First-principles data

DFT (r2SCAN) gives Ni_{Mo} in D019 Co3Mo (substituted fraction x = 1/6) (remark: doubtful) a substitution energy of 0.57 eV.
hybrid DFT (HSE06) predicts that Fe substituting for Cu in stannite Cu2CdSnS4 (space group I-42m) (1 in 8) (remark: doubtful: it includes the strain energy of another functional's geometry) has a substitution energy of 0.36 eV.
DFT-PBEsol predicts that Mn substituting for Ni in Mg2Ni3As (space group R-3m) (1 in 12) has a substitution energy of 0.79 eV.
PET-OMat-S (machine-learned potential) gives Pb_{Ti} (14-fold site) in GeN2Ti4 (space group Cmcm) (substituted fraction x = 1/24) a substitution energy of 4.64 eV.
DFT (LDA) predicts that As_{Si} (10-fold site) in AuCo2Si4 (space group R-3m) (substituted fraction x = 1/16) (remark: doubtful: it includes the strain energy of another functional's geometry) has a substitution energy of 0.74 eV.
MACE-MPA-0 (machine-learned potential) predicts that S_{Se} in BiSe3Te4Y8 (space group R-3m) (substituted fraction x = 1/6) has a substitution energy of -0.41 eV.
rMS-RPBEl gives Si_{Fe} in L12 Fe3Ge (substituted fraction x = 1/24) (remark: doubtful: it includes the strain energy of another functional's geometry) a substitution energy of 1.33 eV.
SCAN+rVV10 gives Bi_{Te} (next to 1 Cd and 3 Zn) in Cd2S3TeZn2 (space group P3m1) (substituted fraction x = 1/6) (remark: doubtful: it includes the strain energy of another functional's geometry) a substitution energy of 1.68 eV.
vdW-DF2 predicts that Sb_{Fe} in L12 Fe3Pt (space group Pm-3m) (substituted fraction x = 1/24) (remark: doubtful: it includes the strain energy of another functional's geometry) has a substitution energy of 0.84 eV.
r²SCAN+SOC gives P_{Ge} in C5Ge2Si7 (space group Imm2) (substituted fraction x = 1/4) (remark: doubtful: it includes the strain energy of another functional's geometry) a substitution energy of -0.97 eV.
MACE-MPA-0 (machine-learned potential) predicts that Pb substituting for B (4-fold site) in MgB4 (space group Pnma) (1 in 32) has a substitution energy of 5.06 eV.
DFT (LDA) gives Sb_{Ti} in Cu2Rb2S4Ti (space group P42/mcm) (substituted fraction x = 1/4) (remark: doubtful: it includes the strain energy of another functional's geometry) a substitution energy of 5.83 eV.
r²SCAN+rVV10 gives Sn_{Pd} in Pd2Ta (space group Immm) (substituted fraction x = 1/18) a substitution energy of 0.55 eV.
PET-MAD-S 1.6 (machine-learned potential) predicts that Bi_{Sn} in Ir2La3PtSn3 (space group P31m) (substituted fraction x = 1/9) has a substitution energy of 0.38 eV.
hybrid DFT (HSE06) predicts that Bi_{Sb} (8-fold site) in AlNb2Sb3 (space group P-4m2) (substituted fraction x = 1/24) has a substitution energy of 1.16 eV.
MACE-MPA-0+D3(BJ) (machine-learned potential) predicts that Br_{S} (site 1 of 3) in orpiment (As2S3) (space group P21/c) (substituted fraction x = 1/24) has a substitution energy of -0.23 eV.